{"compound": "H₃Si-PH₂ bond activation by insertion of Al(CH₃)", "method": "MP2 (Psi4)", "precursor complex binding energy [kJ mol⁻¹]": 13.48, "ΔE‡ for insertion [kJ mol⁻¹]": 44.79, "reaction energy E_rxn [kJ mol⁻¹]": -145.32}
{"compound": "(H3C)3Si-OH", "method": "ωB97M-V (Psi4, def2-TZVPD, basis: def2-QZVPPD)", "ΔE for the reaction with a CF radical [eV]": -2.243}
{"compound": "Cu Σ11(332) grain boundary with O at interstitial site 1", "method": "r²SCAN", "energy of segregation per defect [eV]": -1.01, "interfacial energy of the grain boundary [J/m²]": 0.25, "excess volume per unit area [Å]": 0.326, "RA [fΩ m²]": 0.49}
{"compound": "a Σ9(221) grain boundary in Rh with B in hole 1 and O in hole 2 and S in hole 3", "method": "r2SCAN (CP2K, on a learned potential's structure, mesh ang: 28, transmission mesh ang: 130)", "RA [fΩ m²]": 0.83}
{"compound": "O* on Pd_ML/Ru(0001) after O₂ exposure (3 L, T = 350 K)", "method": "PET-MAD (a learned potential)", "chemisorption energy of the last oxygen atoms added [eV]": -1.04, "average adsorption energy per O atom [eV]": -1.40}
{"compound": "O₂ on adsorbate-free Rh(111)", "method": "the mean of r2SCAN and BEEF-vdW", "E_act (O₂ diss.) [eV]": 0.00, "O₂ dissociative adsorption energy E_ads [eV]": -3.86}
{"compound": "a Σ11(113) grain boundary in Mo with S in hole 1", "method": "LDA (CP2K, on a learned potential's structure)", "RA [fΩ m²]": 1.117}
{"compound": "C substituting for Si in atomic layer 2 of the interface between amorphous Ti₀.₅₀Si₀.₅₀ and Si (site 4, coordinated by 1 Ti and 4 Si, sample 7)", "method": "r2SCAN (our DFT code, unrelaxed)", "impurity segregation energy from the bulk [eV]": 0.42, "electron barrier height shift [eV]": 0.028}
{"compound": "a (11-23) grain boundary in Ru with S for its tight atom", "method": "r²SCAN", "energy of segregation per defect [eV]": -2.57, "interfacial energy of the grain boundary [J/m²]": 0.38, "excess volume per unit area [Å]": 0.661, "RA [fΩ m²]": 0.97}
{"compound": "oxygen on a monolayer of Ru on Pt(111), after 300 L of O2 at 600 K", "method": "kinetic Monte Carlo on r2SCAN (VASP)", "oxygen surface coverage [ML]": 0.84}
{"compound": "oxygen on a monolayer of Mo on Rh on Os(0001)", "method": "RPA (GPAW, k points: 12)", "O adsorption energy (θ = 1/2 → 1 ML) [eV]": -3.79}
{"compound": "Si-site tin dopant surrounded by 4 Ti and 3 Ge within amorphous Ti₀.₆₂(Si,Ge)0.38 in contact with Si₀.₅Ge₀.₅ (site 1, sample 3)", "method": "r²SCAN", "dopant-induced volume change [Å³]": 7.44, "residual ΔE after dopant removal [eV]": 0.00050, "absolute value of the volume change that persists after the dopant is removed [Å³]": 0.072}
{"compound": "Σ13(510) grain boundary in copper with carbon segregated to interstitial site 2", "method": "LDA (SIESTA, on a learned potential's structure, single-ζ)", "RA [fΩ m²]": 0.4}
{"compound": "substitutional Ga on Si site 4 of plane 3, with 4 Si nearest neighbors, in sample 2 of an amorphous Ti₀.₃₃Si₀.₆₇ contact to Si", "method": "r²SCAN", "dopant-induced volume change [Å³]": -2.25, "residual ΔE after dopant removal [eV]": -9e-05, "absolute value of the volume change that persists after the dopant is removed [Å³]": 0.40}
{"compound": "H₃Si-OH bond activation by insertion of Al(CH₃)", "method": "CCSD(T) at the basis limit", "precursor complex binding energy [kJ mol⁻¹]": 26.78, "ΔE‡ for insertion [kJ mol⁻¹]": 9.79, "reaction energy E_rxn [kJ mol⁻¹]": -167.31}
{"compound": "substitutional B on Si site 8 (7 Ti and 1 Si neighbors) in the film of the amorphous Ti₀.₅₀Si₀.₅₀/Si contact (sample 1)", "method": "r2SCAN (VASP, relaxed)", "impurity segregation energy from the bulk [eV]": -0.57, "electron barrier height shift [eV]": 0.056, "dopant-induced volume change [Å³]": -6.39}
{"compound": "phosphorus dopant on germanium site 9 (surrounded by 9 Ti) in the film of an a-Ti₀.₆₂(Si,Ge)0.38-on-Si₀.₅Ge₀.₅ contact (sample 1)", "method": "HSE06+SOC", "impurity segregation energy from the bulk [eV]": -1.94, "electron barrier height shift [eV]": -0.018}
{"compound": "O/Co_2ML/Ni(111) (-2% strain)", "method": "the mean of r2SCAN and BEEF-vdW", "adsorption energy ΔE_O at θ = 1/4 ML [eV]": -2.45, "differential O adsorption energy from 1/4 to 1/2 ML [eV]": -1.50, "surface–subsurface layer swap energy with adsorbed O [eV/atom]": 0.00}
{"compound": "oxygen on a monolayer of Rh on Ru(0001), after 100 L of O2 at 600 K", "method": "kinetic Monte Carlo on r2SCAN (VASP)", "oxygen surface coverage [ML]": 0.45}
{"compound": "oxygen adlayer on a Pt(111) slab strained by +1%", "method": "HSE06 (VASP, free layers: 3, k points: 12, layers: 6)", "adsorption energy ΔE_O at θ = 1/4 ML [eV]": -1.27, "change in work function at a coverage of 1/4 monolayer [eV]": 0.23}
{"compound": "In for Si in the film (site 10, with 4 Ti and 3 Si as neighbours) at a contact of amorphous Ti0.50Si0.50 on Si, wide sample 10", "method": "a tunnelling model on HSE06+SOC", "log10 of the specific contact resistivity in Ω·cm²": -8.51}
{"compound": "a Σ9(114) grain boundary in W, second form, with Cl in hole 2 and Cl for its roomy atom", "method": "r2SCAN (our DFT code, on a learned potential's structure, coarse mesh)", "energy of segregation per defect [eV]": -2.72}
{"compound": "Σ9(221) grain boundary in Rh with H in hole 1 and S in hole 3 and H for its roomy atom and P for its tight atom", "method": "r2SCAN (VASP, on a learned potential's structure, cutoff ev: 450, mesh ang: 32, semicore: True)", "energy of segregation per defect [eV]": -0.75}
{"compound": "oxygen on a monolayer of Ni on Cu(111) at -1% strain", "method": "BEEF-vdW (Quantum ESPRESSO, free layers: 2, k points: 12, layers: 4, smearing ev: 0.1)", "adsorption energy ΔE_O at θ = 1/4 ML [eV]": -2.44}